{"formula": "the gas-phase reaction HI → H + I", "xc": "optB88-vdW//PBE0-D3(BJ)", "remark": "not checked against measurements", "ΔH_298K of reaction [kJ/mol]": 295.9}
{"formula": "gas-phase reaction Mo(C6H6)2 → Mo(C6H6) + C6H6", "xc": "RPBE//PBE0-D3(BJ)", "remark": "not checked against measurements", "ΔH_298K of reaction [kJ/mol]": 268.0}
{"formula": "gas-phase reaction Hf(CH3)2Cp2 + cyclo[CH2SiH2CH2SiH2] → Hf(CH2SiH2CH2SiH2(cyclo[CHCHCHCHCH]))(CH3)2Cp", "case": "second reactant: a molecular model of a carbosilane ring of two Si; surface modeled: a low-k organosilicate", "xc": "ωB97M-V//ωB97X-D3(BJ)", "remark": "not checked against measurements", "298 K reaction enthalpy [kJ/mol]": 73.9, "reaction Gibbs free energy (T = 100 °C, p = 1 bar) [kJ/mol]": 130.2, "reaction Gibbs free energy (T = 200 °C, p = 1 bar) [kJ/mol]": 147.0, "reaction Gibbs free energy (T = 300 °C, p = 1 bar) [kJ/mol]": 163.7, "reaction Gibbs free energy (T = 400 °C, p = 1 bar) [kJ/mol]": 180.5}
{"formula": "the gas-phase reaction cyclo[C(CH3)(SiI3)CHCHCHCH] → cyclo[CHCHCHCHCI(CH3)] + SiI2", "xc": "PBE0-D3(BJ)", "remark": "not checked against measurements", "ΔH_298K of reaction [kJ/mol]": 284.2, "reaction entropy change, ΔS_r, at 298 K and 1 bar [J/(mol K)]": 190}
{"formula": "the gas-phase ligand exchange SiH2Cl2 + Zn(C2H5)2 → SiH2ClCH2CH3 + Zn(C2H5)Cl", "xc": "PBE0-D3(BJ)//ωB97X-D3(BJ)", "remark": "not checked against measurements", "298 K reaction enthalpy [kJ/mol]": -84.4}
{"formula": "exchange reaction SiH3N(CH3)2(g) + SiH2Cl2(g) → SiH3Cl(g) + SiH2ClN(CH3)2(g)", "xc": "ωB97M-V//ωB97X-D3(BJ)", "remark": "not checked against measurements", "298 K reaction enthalpy [kJ/mol]": -19.9, "reaction Gibbs free energy (T = 100 °C, p = 1 bar) [kJ/mol]": -15.8, "reaction Gibbs free energy (T = 200 °C, p = 1 bar) [kJ/mol]": -14.3, "reaction Gibbs free energy (T = 300 °C, p = 1 bar) [kJ/mol]": -12.8, "reaction Gibbs free energy (T = 400 °C, p = 1 bar) [kJ/mol]": -11.1}
{"formula": "the gas-phase reaction Co2(CO)8 → Co2(CO)7 + CO", "xc": "ωB97M-V//PBE0-D3(BJ)", "remark": "not checked against measurements; unsure, as CCSD(T) disagrees; a ground state's spin is unsure", "ΔH_298K of reaction [kJ/mol]": 34.0}
{"formula": "gas-phase reaction ZnEt2 + H2O → ZnEt(OH) + C2H6", "xc": "r2SCAN-D4//PBE0-D3(BJ)", "remark": "not checked against measurements", "ΔH_298K for the reaction [kJ/mol]": -81.2}
{"formula": "exchange reaction SiHCl3(g) + Al(C2H5)3(g) → SiHCl2CH2CH3(g) + Al(C2H5)2Cl(g)", "xc": "ωB97M-V//ωB97X-D3(BJ)", "remark": "not checked against measurements", "298 K reaction enthalpy [kJ/mol]": -104.2, "reaction Gibbs free energy (T = 100 °C, p = 1 bar) [kJ/mol]": -106.3, "reaction Gibbs free energy (T = 200 °C, p = 1 bar) [kJ/mol]": -107.0, "reaction Gibbs free energy (T = 300 °C, p = 1 bar) [kJ/mol]": -107.7, "reaction Gibbs free energy (T = 400 °C, p = 1 bar) [kJ/mol]": -108.4}
{"formula": "gas-phase reaction WOI4 → WI4 + O", "xc": "optB88-vdW//PBE0-D3(BJ)", "remark": "not checked against measurements", "ΔH_298K of reaction [kJ/mol]": 609.4}
{"formula": "exchange reaction BCl3(g) + AlI3(g) → BCl2I(g) + AlClI2(g)", "xc": "PBE0-D3(BJ)//ωB97X-D3(BJ)", "remark": "not checked against measurements", "298 K reaction enthalpy [kJ/mol]": 20.2}
{"formula": "the gas-phase reaction Al(N(CH3)2)2Cl → AlH(N(CH3)2)Cl + CH3NCH2", "xc": "PBE0-D3(BJ)", "remark": "not checked against measurements", "ΔH_298K of reaction [kJ/mol]": 174.7, "reaction entropy change, ΔS_r, at 298 K and 1 bar [J/(mol K)]": 171}
{"formula": "formation of [Ir(SiH3)2(acac)(CO)] by gas-phase oxidative addition of Si2H6 to [Ir(acac)(CO)]", "case": "acac: acetylacetonate", "xc": "PBE0-D3(BJ)//ωB97X-D3(BJ)", "remark": "the same calculation in ωB97M-V missed its lab check on transition metals' reaction enthalpies", "298 K reaction enthalpy [kJ/mol]": -291.0}
{"formula": "gas-phase reaction SiH3(NHiPr) → SiH4 + HN=CMe2", "xc": "ωB97M(2)//PBE0-D3(BJ)", "remark": "not checked against measurements", "ΔH_298K for the reaction [kJ/mol]": 120.7}
{"formula": "gas-phase reaction MoOCl4 + SiH(OSiH3)3 → MoH(O)Cl3 + SiCl(OSiH3)3", "case": "second reactant: a molecular model of a hydride; surface modeled: silica", "xc": "r2SCAN-D4//ωB97X-D3(BJ)", "remark": "not checked against measurements", "298 K reaction enthalpy [kJ/mol]": -40.1}
{"formula": "the gas-phase protolysis GeH4 + N2H4 → GeH3NHNH2 + H2", "xc": "r2SCAN-D4//ωB97X-D3(BJ)", "298 K reaction enthalpy [kJ/mol]": 9.9}
{"formula": "the gas-phase reaction Al(iPr-amd)I2 → Al(CH3)I2 + CH3CH(CH3)NC(CH3)NCHCH3", "case": "iPr-amd: N,N'-diisopropylacetamidinate", "xc": "CCSD(T)//PBE0-D3(BJ)", "remark": "not checked against measurements", "ΔH_298K of reaction [kJ/mol]": 288.8}
{"formula": "the gas-phase reaction CH3CH(CH3)NHCCH → CH3CHCH2 + CHCNH2", "xc": "ωB97M-V//PBE0-D3(BJ)", "remark": "not checked against measurements", "ΔH_298K of reaction [kJ/mol]": 79.2}
{"formula": "gas-phase oxidative addition Rh(C2H4)(acac) + HCl → RhH(C2H4)(acac)Cl", "case": "acac: acetylacetonate", "xc": "ωB97M-V//ωB97X-D3(BJ)", "remark": "this method missed its lab check on transition metals' reaction enthalpies; a species has a lower, rearranged form", "298 K reaction enthalpy [kJ/mol]": -114.5, "reaction Gibbs free energy (T = 100 °C, p = 1 bar) [kJ/mol]": -59.6, "reaction Gibbs free energy (T = 200 °C, p = 1 bar) [kJ/mol]": -44.7, "reaction Gibbs free energy (T = 300 °C, p = 1 bar) [kJ/mol]": -30.0, "reaction Gibbs free energy (T = 400 °C, p = 1 bar) [kJ/mol]": -15.3}
{"formula": "gas-phase silylation reaction Zn(CH3)2 + Si2H6 → Zn(SiH3)(CH3) + SiH3CH3", "xc": "PBE0-D3(BJ)//ωB97X-D3(BJ)", "remark": "not checked against measurements", "298 K reaction enthalpy [kJ/mol]": -32.2}
{"formula": "gas-phase ligand exchange Al(CH3CH(CH3)O)(CH3)2 + AlCl3 → Al(CH3CH(CH3)O)(CH3)Cl + Al(CH3)Cl2", "xc": "r2SCAN-D4//ωB97X-D3(BJ)", "remark": "not checked against measurements", "298 K reaction enthalpy [kJ/mol]": -28.7}
{"formula": "gas-phase reaction P(NMe2)3 + H2O → P(NMe2)2(OH) + HNMe2", "xc": "CCSD(T)//PBE0-D3(BJ)", "remark": "not checked against measurements", "ΔH_298K for the reaction [kJ/mol]": -15.2}
{"formula": "formation of RhH(SiHCl2)Cl(PF3) from RhCl(PF3) and SiH2Cl2 by gas-phase oxidative addition", "xc": "ωB97M-V//ωB97X-D3(BJ)", "remark": "this method missed its lab check on transition metals' reaction enthalpies", "298 K reaction enthalpy [kJ/mol]": -176.7, "reaction Gibbs free energy (T = 100 °C, p = 1 bar) [kJ/mol]": -109.2, "reaction Gibbs free energy (T = 200 °C, p = 1 bar) [kJ/mol]": -90.4, "reaction Gibbs free energy (T = 300 °C, p = 1 bar) [kJ/mol]": -71.7, "reaction Gibbs free energy (T = 400 °C, p = 1 bar) [kJ/mol]": -53.1}
{"formula": "the gas-phase reaction TaCl4(OiPr) → TaCl4(OH) + propene", "xc": "CCSD(T)//PBE0-D3(BJ)", "remark": "not checked against measurements", "ΔH_298K for the reaction [kJ/mol]": 93.2}
{"formula": "gas-phase reaction W(NtBu)2(NMe2)2 + H2 → W(NtBu)2H(NMe2) + HNMe2", "xc": "PBE0-D3(BJ)", "remark": "not checked against measurements", "ΔH_298K for the reaction [kJ/mol]": 53.6, "ΔS(298 K, 1 bar) for the reaction [J/(mol K)]": 53}
{"formula": "gas-phase reaction AlH2Br → AlH2 + Br", "xc": "ωB97M(2)//PBE0-D3(BJ)", "remark": "not checked against measurements", "ΔH_298K of reaction [kJ/mol]": 435.2}
{"formula": "the gas-phase reaction Al(C2H5)2(CH3) → Al(C2H5)(CH3) + C2H5", "xc": "PBE0-D3(BJ)", "remark": "not checked against measurements", "ΔH_298K of reaction [kJ/mol]": 303.2, "reaction entropy change, ΔS_r, at 298 K and 1 bar [J/(mol K)]": 182}
{"formula": "gas-phase reaction cyclo[C(CH2CH3)CH2CH2CHCHCH] → cyclo[C(CH2)CH2CH2CHCHCH] + CH3", "xc": "PBE0-D3(BJ)", "ΔH_298K of reaction [kJ/mol]": 273.5, "reaction entropy change, ΔS_r, at 298 K and 1 bar [J/(mol K)]": 167}
{"formula": "gas-phase reaction Sb(OEt)3 + HF → SbF(OEt)2 + EtOH", "xc": "ωB97M(2)//PBE0-D3(BJ)", "remark": "not checked against measurements", "ΔH_298K for the reaction [kJ/mol]": -35.5}
{"formula": "the gas-phase reaction CH3NCNCH3 → CH3NCN + CH3", "xc": "optB88-vdW//PBE0-D3(BJ)", "ΔH_298K of reaction [kJ/mol]": 286.0}
{"formula": "exchange reaction MoCl5(g) + AlH(CH3)2(g) → MoHCl4(g) + Al(CH3)2Cl(g)", "xc": "ωB97M-V//ωB97X-D3(BJ)", "remark": "not checked against measurements", "298 K reaction enthalpy [kJ/mol]": -126.6, "reaction Gibbs free energy (T = 100 °C, p = 1 bar) [kJ/mol]": -131.5, "reaction Gibbs free energy (T = 200 °C, p = 1 bar) [kJ/mol]": -132.5, "reaction Gibbs free energy (T = 300 °C, p = 1 bar) [kJ/mol]": -133.3, "reaction Gibbs free energy (T = 400 °C, p = 1 bar) [kJ/mol]": -134.0}
{"formula": "formation of PtH(SiH3)Cl2(CO) from PtCl2(CO) and SiH4 by gas-phase oxidative addition", "xc": "r2SCAN-D4//ωB97X-D3(BJ)", "remark": "the same calculation in ωB97M-V missed its lab check on transition metals' reaction enthalpies; a species has a lower, rearranged form; the bond is only partly broken in the product", "298 K reaction enthalpy [kJ/mol]": -129.4}